First-principles data

Q: What does DFT (r2SCAN) give for an O atom (bonded to 1 Ga and 2 Zn; 2.66 Å from the defect) at an O vacancy holding one H (charge +1; as H on metal; the missing O was bonded to 2 Ga and 1 Zn; nearest metals Ga at 2.1 Å, Zn at 2.3 Å, Ga at 2.4 Å, Ga at 3.0 Å and Zn at 3.2 Å) in amorphous Ga-Zn oxide (Ga:Zn = 1:2) (remark: not checked against measurements; a learned potential made the glass; includes a lasting rearrangement of the glass; without the cell's charged background, about 0.2 eV higher per unit of positive charge; with the core hole its sign may differ)?
A: The O 1s BE shift (initial state only) vs. mean O BE of the defect-free film is -0.36 eV and the initial-state chemical shift of the O 1s XPS binding energy from the same atom's defect-free value is -0.07 eV.

Q: What does DFT (r2SCAN) give for an O atom (bonded to 2 In and 1 Zn; 1.56 Å from the defect) at interstitial H (charge -1; as a hydroxyl; nearest metals Zn at 2.3 Å, Zn at 2.6 Å, In at 2.7 Å, In at 2.7 Å and In at 3.0 Å) in a-In-Zn-O (cation ratio In:Zn = 5:1) (remark: not checked against measurements; a learned potential made the glass; it may ionize in a larger cell; metals trap two of the electrons, and in HSE06 such forms are almost never as stable as charge +1; includes a lasting rearrangement of the glass; without the cell's charged background, about 0.2 eV higher per unit of positive charge; with the core hole its sign may differ)?
A: The O 1s BE shift (initial state only) vs. mean O BE of the defect-free film is -0.20 eV and the initial-state chemical shift of the O 1s XPS binding energy from the same atom's defect-free value is 0.22 eV.

Q: What does DFT (r2SCAN) give for an O atom (bonded to 1 In and 2 Ga; 3.13 Å from the defect) at an O vacancy holding two H (charge 0; as two H on metals; the missing O was bonded to 3 In and 1 Ga; nearest metals Ga at 1.9 Å, In at 2.3 Å, In at 2.4 Å, In at 2.8 Å and Zn at 3.3 Å) in amorphous InGaZnO4 of low density (5.53 g/cm³) (remark: not checked against measurements; a learned potential made the glass; includes a lasting rearrangement of the glass; with the core hole its sign may differ)?
A: The O 1s BE shift (initial state only) vs. mean O BE of the defect-free film is 0.33 eV and the initial-state chemical shift of the O 1s XPS binding energy from the same atom's defect-free value is -0.04 eV.

Q: What does DFT (r2SCAN) give for an O atom (neighbours Ga at 1.88 Å (which has 4 O), Ga at 1.95 Å (5 O), Ga at 1.95 Å (4 O); 3.85 Å from the defect) at an O vacancy (charge 0; the missing O was bonded to 2 Ga and 1 Zn; nearest metals Ga at 1.5 Å, Ga at 1.6 Å, Zn at 2.7 Å, Ga at 3.0 Å and Ga at 3.5 Å) in amorphous In-Ga-Zn-O (In:Ga:Zn = 1:4:1) (remark: not checked against measurements; a learned potential made the glass; with the core hole its sign may differ)?
A: The O 1s BE shift (initial state only) vs. mean O BE of the defect-free film is 0.81 eV and the initial-state chemical shift of the O 1s XPS binding energy from the same atom's defect-free value is 0.96 eV.

Task: estimate the DFT (r2SCAN) result for an O atom (neighbours Ga at 1.85 Å (which has 5 O), Ga at 1.89 Å (5 O), Zn at 2.18 Å (4 O); 2.87 Å from the defect) at an O vacancy holding one H (charge -1; as H on metal; the missing O was bonded to 1 In, 1 Ga and 1 Zn; nearest metals In at 1.8 Å, Zn at 2.1 Å, Ga at 2.3 Å, In at 3.2 Å and In at 3.3 Å) in amorphous In-Ga-Zn-O (In:Ga:Zn = 2:3:1) (remark: not checked against measurements; a learned potential made the glass; it may ionize in a larger cell; metals trap two of the electrons, and in HSE06 such forms are almost never as stable as charge +1; includes a lasting rearrangement of the glass; without the cell's charged background, about 0.2 eV higher per unit of positive charge; with the core hole its sign may differ).
Answer: O 1s BE shift (initial state only) vs. mean O BE of the defect-free film -0.10 eV and initial-state chemical shift of the O 1s XPS binding energy from the same atom's defect-free value -0.77 eV